When ordered CdSe$_{0.625}$Te$_{0.375}$ (space group P3m1) is calculated with PET-OMAD-S (machine-learned potential), the cell volume per atom is 30.4 Å³/atom.
We ran r²SCAN on IrSbP (space group P2$_{1}$/c) ((001) plane strained biaxially by -1.5%) and found that its cell volume per atom is 18.2 Å³/atom.
When Ti3MoCuNi (space group I4/mmm) is calculated with r2SCAN+rVV10, the cell volume per atom is 14.3 Å³/atom.
We ran PBEsol on CuAuIn$_{2}$S$_{4}$ (space group I$\bar{4}$) and found that its cell volume per atom is 22.1 Å³/atom.